Nb4Sb4Ta in I4/m, #87
functional: DFT (r2SCAN)
calculated E_gap: 0.00 eV

NaPtIrO4 in Imma
functional: hybrid DFT (HSE06)
calculated E_gap: 1.92 eV

Cu3Co3Te8 in R-3m
functional: hybrid DFT (HSE06)
calculated E_gap: 0.00 eV

NiO4TiZn in P4122, #91
functional: hybrid DFT (HSE06)
calculated E_gap: 3.87 eV

Ba2CdS6U in C2/m, #12
functional: hybrid DFT (HSE06)
calculated E_gap: 1.88 eV

AgSr6Zn in I4/mmm, #139
functional: DFT (r2SCAN)
calculated E_gap: 0.00 eV

BrCl2LiPb in Cmcm, #63
functional: hybrid DFT (HSE06)
calculated E_gap: 4.38 eV

Cl2I4NaU in C2, #5
functional: hybrid DFT (HSE06)
calculated E_gap: 1.93 eV

O4TaZr in I41md, #109
functional: hybrid DFT (HSE06)
calculated E_gap: 0.82 eV

CsCuO8Tc2 in P-3, #147
functional: hybrid DFT (HSE06)
calculated E_gap: 1.84 eV

Au2Pd3V in Cmmm, #65
functional: DFT (r2SCAN)
calculated E_gap: 0.00 eV

Ca4CrFe3O10 in P21/c, #14
functional: r2SCAN+U
calculated E_gap: 1.79 eV

Ag4SbSe4 in C2/m, #12
functional: r2SCAN+rVV10
calculated E_gap: 0.00 eV

NbPt6V in P4/mmm, #123
functional: DFT (r2SCAN)
calculated E_gap: 0.00 eV

C10H14ClMnN5O5 in P-1, #2
functional: hybrid DFT (HSE06)
calculated E_gap: 2.57 eV

CaK2S4Th in P2/m, #10
functional: hybrid DFT (HSE06)
calculated E_gap: 3.24 eV